DFT results

Within HSE12s, NbNiSn (F-43m) (at 4.5 GPa) is found to have a lowest Γ-point phonon frequency excluding acoustic modes (imaginary reported as negative) of 211.7 cm^-1.
Cd₄MgS₅ (I4̄m2) was studied in N12-SX, where its calculated minimum direct energy gap equals 2.583 eV.